Simulation summary

Q: What does DFT (r2SCAN) give for Ca2HoTaO6 (P21/c)?
A: The ratio of bulk modulus to shear modulus is 1.81, the v$_{l}$ is 6.38 km/s, the shear sound velocity is 3.60 km/s, the mean sound speed is 4.01 km/s, the Θ$_{D}$ is 507 K and the minimal lattice thermal conductivity (k$_{min}$) is 1.4 W m-1 K-1.

Q: What does r2SCAN+rVV10 shifted to the HSE06 gap give for Ba4Te3S (Pmmm)?
A: The calculated blueshift of the absorption onset from the bandgap is 0.33 eV, the direct optical absorption onset E$_{onset}$ at 10 μm⁻¹ is 2.89 eV, the coefficient of direct absorption for 589 nm light is 0.00 per μm and the η$_{max}$ of an ideal 0.5 μm thick solar cell (direct transitions only) is 9.4 %.

Task: estimate the DFT (r2SCAN) result for CaCuF$_{6}$ (P$\bar{1}$).
Answer: rate of change of the band gap with pressure 43.3 meV/GPa, calculated V(dE_g/dV) -1.56 eV, calculated rate of change of the minimum vertical gap with the natural logarithm of volume -1.23 eV, volume scaling exponent of the magnetic moment 0.62 and inverse volume compressibility 36.0 GPa

Q: What does DFT (r2SCAN) give for Ra2InRuO6 (Fm-3m)?
A: The EFG tensor eigenvalue V$_{zz}$ for Ra is 0.60 ×10²¹ V/m², the EFG asymmetry parameter η at the Ra site is 0.00, the EFG tensor eigenvalue V$_{zz}$ for In is -0.014 ×10²¹ V/m², the EFG asymmetry parameter η at the In site is 0.00, the absolute value of the nuclear quadrupole coupling constant of indium is 0.255 MHz and the frequency of the uppermost In NQR line is 0.042 MHz.

Q: What does DFT (r2SCAN) give for Ba$_{2}$PdPt$_{3}$Al$_{4}$ (P$\bar{4}$m2)?
A: The ε$_{2}$ at 0.5 eV excluding the intraband (Drude) term is 72, the ε$_{2}$ at 0.75 eV excluding the intraband (Drude) term is 41, the ε$_{2}$ at 1 eV excluding the intraband (Drude) term is 37, the ε$_{2}$ at 1.25 eV excluding the intraband (Drude) term is 29, the ε$_{2}$ at 1.5 eV excluding the intraband (Drude) term is 21 and the ε$_{2}$ at 2 eV excluding the intraband (Drude) term is 12.

Task: estimate the r2SCAN+rVV10 result for Ba$_{2}$BiAlTe$_{5}$ (Cmc2$_{1}$).
Answer: Te 5s orbital occupancy per atom 1.8, mean energy of the filled tellurium 5s states measured from the valence band edge -10.06 eV, Te 5p orbital occupancy per atom 4.8 and mean energy of the filled tellurium 5p states measured from the valence band edge -1.53 eV

Task: estimate the DFT (r2SCAN) result for Ta$_{3}$SiN$_{4}$ (Pm$\bar{3}$m).
Answer: ε$_{2}$ at 0.5 eV excluding the intraband (Drude) term 51, ε$_{2}$ at 0.75 eV excluding the intraband (Drude) term 30, ε$_{2}$ at 1 eV excluding the intraband (Drude) term 23, ε$_{2}$ at 1.25 eV excluding the intraband (Drude) term 21, ε$_{2}$ at 1.5 eV excluding the intraband (Drude) term 16 and ε$_{2}$ at 2 eV excluding the intraband (Drude) term 17

Q: What does DFT (r2SCAN) give for L12 Ti3Al (Pm-3m)?
A: The average net Bader charge per Ti atom is 0.45 e and the average net Bader charge per Al atom is -1.36 e.

Task: estimate the r2SCAN+U result for NiMn$_{2}$O$_{4}$ (Fdd2).
Answer: mean Ni Bader volume 10.9 Å^3, mean Mn Bader volume 7.9 Å^3 and mean O Bader volume 12.1 Å^3

Task: estimate the DFT (r2SCAN) result for SrMgAu2Zn2 (P-3m1).
Answer: PDOS(E$_{F}$) of strontium 4d orbitals per eV per atom of Sr 0.56, PDOS(E$_{F}$) of gold 5d orbitals per eV per atom of Au 0.055 and PDOS(E$_{F}$) of zinc 3d orbitals per eV per atom of Zn 0.005

Q: What does DFT (r2SCAN) give for Sr$_{3}$Ag$_{3}$Al$_{2}$ (Pnma)?
A: The cell volume per atom is 27.4 Å³ per atom.

Task: estimate the r2SCAN+U+rVV10 result for Ni(UO$_{2}$)$_{2}$(PO$_{4}$)$_{2}$·12H$_{2}$O (P$\bar{1}$).
Answer: magnetization 0.045 T

Q: What does DFT (r2SCAN) give for Sc$_{3}$Zn$_{2}$Ga (P$\bar{3}$m1)?
A: The incompressibility is 84 GPa.

Q: What does DFT (r2SCAN) give for Mg14ZrZn (P-6m2)?
A: The elastic modulus c$_{11}$ is 71.6 GPa, the elastic modulus c$_{12}$ is 38.7 GPa, the elastic modulus c$_{13}$ is 20.8 GPa, the elastic modulus c$_{33}$ is 97.6 GPa and the elastic modulus c$_{44}$ is 24.4 GPa.

Q: What does DFT (r2SCAN) give for VW$_{6}$Cr (Cmmm)?
A: The PDOS(E$_{F}$) of vanadium 3d orbitals per eV per atom of V is 0.64, the PDOS(E$_{F}$) of tungsten 5d orbitals per eV per atom of W is 0.27 and the PDOS(E$_{F}$) of chromium 3d orbitals per eV per atom of Cr is 0.64.

Task: estimate the r2SCAN shifted to the HSE06 gap result for Ba$_{5}$Au$_{2}$O$_{8}$ (I4/mmm).
Answer: n(0) 2.11, ε$_{inf}$ 4.46, 589 nm refractive index 2.18, Δn(λ → ∞) 0.210, double refraction for 589 nm light 0.249 and V-number 23